[r2SCAN+rVV10] C₆H₈Br₂HgN₂ (P-1, #2): electron effective mass along a direction 7° from [100] = 2.3 mₑ, effective mass of electrons (6° from the normal to the a–c plane) = 6.1 mₑ, electron effective mass at 10° from the c axis = 17 mₑ
[r2SCAN+U] MnVO4 (Cm): conduction-band effective mass along b = 4.4 mₑ, electron effective mass along c = 5.9 mₑ
[r²SCAN] CuCd2InS4 (I-42m): conduction-band effective mass parallel to the ab plane = 0.13 mₑ, electron effective mass along c = 0.13 mₑ
[r²SCAN] TlYBeF₆ (P2₁/m, #11): conduction-band effective mass along b = 0.69 mₑ, effective mass of electrons at an angle of 7° to the normal of the ab plane = 1.0 mₑ, electron effective mass along a direction 7° from [100] = 1.6 mₑ
[r2SCAN+rVV10] AlGeTe₃ (P-31m, #162): conduction-band effective mass parallel to the ab plane = 0.33 mₑ, electron effective mass along c = 0.57 mₑ
[r²SCAN] SrZn(CN₂)₂ (Cmcm, #63): electron effective mass along [100] = 0.65 mₑ, electron effective mass along c = 0.85 mₑ, conduction-band effective mass along b = 3.6 mₑ
[r2SCAN+rVV10] PbSe (lead(II) selenide) (Cm, #8): me* (⊥ ab) = 0.23 mₑ, electron effective mass along [100] = 0.35 mₑ, conduction-band effective mass along b = 0.42 mₑ [experimental value: PbSe (NaCl type, Fm-3m): electron mass 0.3 m_e (300 K, density-of-states)]
[r2SCAN+rVV10] Sr₂Sn(OH)₈ (P2₁/c, #14): conduction-band effective mass along b = 0.44 mₑ, me* at 3° from the (100) plane normal = 0.45 mₑ, electron effective mass at 3° from the c axis = 0.47 mₑ